First-principles data

Formula & Space group & Method & Result \\
\hline
monoclinic KTlWS4 & P21/m & r²SCAN+rVV10 & principal EFG component Vzz at the W site 4.46 ×10²¹ V/m²; quadrupole asymmetry parameter for tungsten 0.22 \\
orthorhombic Ca3Ag9Al2 & Immm & r²SCAN & principal EFG component Vzz at the Al site 1.68 ×10²¹ V/m²; quadrupole asymmetry parameter for aluminum 0.95; magnitude of the Al quadrupole coupling constant 5.96 MHz; highest NQR transition frequency for Al 1.59 MHz \\
monoclinic Cs2YPaS4 & P2/m & r²SCAN+rVV10 & principal EFG component Vzz at the Y site 1.97 ×10²¹ V/m²; quadrupole asymmetry parameter for yttrium 0.16 \\
monoclinic PbPaVO5 & C2/c & r²SCAN & principal EFG component Vzz at the Pb site 29.3 ×10²¹ V/m²; quadrupole asymmetry parameter for lead 0.44; principal EFG component Vzz at the V site 2.47 ×10²¹ V/m²; quadrupole asymmetry parameter for vanadium 0.78; magnitude of the V quadrupole coupling constant 3.11 MHz; highest NQR transition frequency for V 0.623 MHz \\